DFT results

| compound | space group | theory | remark | result | measured |
|---|---|---|---|---|---|
| ordered GaP0.4As0.4Sb0.2 | R3m, rhombohedral | GGA-PBE | - | shear modulus (Hill average) 15.88 GPa; Young's modulus (Hill average) 43.83 GPa; elastic constant C11 85.88 GPa; elastic constant C12 67.57 GPa; elastic constant C13 27.54 GPa; elastic constant C33 130.7 GPa | - |
| ScGa2AlO6 | R3, rhombohedral | MACE-MPA-0 (machine-learned potential) | - | shear modulus (Hill average) 86.70 GPa; Young's modulus (Hill average) 225.5 GPa; elastic constant C11 343.0 GPa; elastic constant C12 156.1 GPa; elastic constant C13 107.8 GPa; elastic constant C33 282.2 GPa | - |
| Tl3AsSe2S | Cm, monoclinic | MACE-MPA-0 (machine-learned potential) | - | shear modulus (Hill average) 3.39 GPa; Young's modulus (Hill average) 9.17 GPa; highest zone-centre vibration of the computed cell 314.4 cm⁻¹; energy of mixing from Tl3AsSe3 and Tl3AsS3 in the R3m structure 2.031 meV/atom; Poisson's ratio (Hill average) 0.352; longitudinal speed of sound in a polycrystal 1.490 km/s | - |
| ZnGeBr6 | R3 | PBE+D3(BJ) | - | shear modulus (Hill average) 9.04 GPa; Young's modulus (Hill average) 22.96 GPa; elastic constant C11 45.12 GPa; elastic constant C12 17.65 GPa; elastic constant C13 4.14 GPa | - |
| ordered Mg0.25Cd0.75O | Pm-3m, cubic | GGA-PBE | doubtful | shear modulus (Hill average) 51.43 GPa; Young's modulus (Hill average) 136.2 GPa; Poisson's ratio (Hill average) 0.324; longitudinal speed of sound in a polycrystal 5.376 km/s; transverse speed of sound in a polycrystal 2.742 km/s; elastic Debye temperature 389.9 K | - |
| aluminum nitride | P-6m2, hexagonal | rVV10 | - | shear modulus (Hill average) 48.68 GPa; Young's modulus (Hill average) 123.9 GPa; elastic constant C11 408.6 GPa; elastic constant C12 228.1 GPa; elastic constant C13 20.16 GPa; elastic constant C33 27.87 GPa | AlN (P63mc): shear modulus 126 GPa (ceramic, hot-pressed); AlN (hexagonal, P63mc): Young's modulus 350 GPa (ceramic, approximate) |
| Ge3SSeTe | P3m1, trigonal | MACE-MPA-0 (machine-learned potential) | - | shear modulus (Hill average) 11.52 GPa; Young's modulus (Hill average) 30.63 GPa; elastic constant C11 78.83 GPa; elastic constant C12 25.93 GPa; elastic constant C13 24.25 GPa; elastic constant C33 23.15 GPa | - |
| Ga2AlAs3 | Pm, monoclinic | PET-OMat-S (machine-learned potential) | - | shear modulus (Hill average) 39.25 GPa; Young's modulus (Hill average) 97.20 GPa; highest zone-centre vibration of the computed cell 353.4 cm⁻¹; Poisson's ratio (Hill average) 0.238; Vickers hardness (empirical estimate) 5.927 GPa; longitudinal speed of sound in a polycrystal 5.002 km/s | - |